DFT results

Compound	Space group	Method	Remark	Energy of mixing ΔE_mix (reference states: RhSn2 and RhIn2, both in space group I4/mcm) [meV/atom]
SnIn3Rh2	Fmm2	r²SCAN	doubtful	2.498